Simulation summary

According to DFT (LDA), layered hexagonal (held flat) GaN with Be on 25% of the cation sites and Hf on 25% of the cation sites (stress-free, one quasi-random Ga24Be12Hf12N48 cell) (remark: not checked against measurements) has a lattice constant a of 3.292 Å and a lattice constant c of 4.621 Å.